Task: estimate the r²SCAN+rVV10 result for a single Pd adatom at an A step (with a square microfacet) of Al(111) (remark: this method missed its lab check on metal adatoms; one such structure, met by chance).
Answer: adsorption energy referenced to the free atom, for the incorporated or reconstructed state -5.725 eV